{"compound": "Ba4RhAsCl2", "space_group": "No. 10", "method": "DFT (PBEsol)", "volume [Å³ per atom]": 33.4}
{"compound": "Sb4SeTe5", "space_group": "C2/m", "method": "HSE06 hybrid DFT", "volume [Å³ per atom]": 33.7}